Simulation summary

Crystal	Symmetry	System	Theory	Remark	Ionization potential (IP) [eV]	expt.
vacancy-ordered double perovskite Br<sub>6</sub>K<sub>2</sub>Pt(111)	-	18.3 Å film	HSE06@PBE	-	7.10	-
CSi	No. 187	2D form, 4 layers	PBE0@PBE	doubtful	6.03	CSi (cubic, F-43m): ionisation energy 7 eV (photoemission threshold)